Crystal, Symmetry, Method, Mean imaginary part of the interband dielectric function from 800 to 2500 nm
MnNbTa2, No. 123, DFT (r2SCAN), 34